First-principles data

[LDA] Cs3RbN6Br2 (space group P4): calculated lowest direct bandgap = 4.095 eV
[PBEsol] LiInC (space group F-43m) (remark: without LO-TO splitting): highest optical phonon frequency at Γ = 411 cm-1
[PBEsol] Cs3AgAuI (space group I4/mmm): hole eff. mass (directional harmonic avg.) = 0.247 m0, G_VRH = 7.08 GPa, Hill-averaged Young's modulus = 17.72 GPa, maximum zone-centre phonon frequency ω_max of the modelled cell = 76.48 cm-1, mixing enthalpy with respect to P4/mmm Cs3Au2I and P4/mmm Cs3Ag2I = 2.512 meV/atom, Poisson's ratio ν_H in the Hill approximation = 0.252
[MACE-MPA-0 (machine-learned potential)] NaAgC2 (space group P4/mmm): enthalpy of formation = 0.35 eV atom⁻¹
[RPA@r²SCAN] MgHfIrAl (space group F-43m): enthalpy of formation = -0.65 eV atom⁻¹
[PET-OMat-S (machine-learned potential)] VWAl (space group Cmcm): enthalpy of formation = -0.11 eV atom⁻¹
[PBEsol] CaAgCuSi2 (space group I-4m2), external pressure of 1.5 GPa: mean atomic volume = 16.9 Å^3/atom
[PET-OMAD-S (machine-learned potential)] ScAl2N3 (space group I-4m2): G_VRH = 71.07 GPa, Hill-averaged Young's modulus = 187.8 GPa, elastic stiffness coefficient c11 = 318.0 GPa, elastic stiffness coefficient c12 = 66.90 GPa, elastic stiffness coefficient c13 = 144.2 GPa, elastic stiffness coefficient c33 = 229.9 GPa